First-principles data

At the HSE level, the monoclinic NiIrY2(100) surface (P21/m, #11) (15.6 Å film) shows a WF of 2.8 eV.
According to GGA-PBEsol, tetragonal AlAg2BO4 (I-4, #82) has a min. optical phonon freq. at Γ (imag. as negative) of 73.01 cm⁻¹.